| Compound | Symmetry | Theory | γ_surf [J/m2] |
|---|---|---|---|
| Hf2Sn (011) | Pnma | DFT (r2SCAN) | 1.59 |
| FeCo3Ge (01-18) | R3m | DFT (r2SCAN) | 2.01 |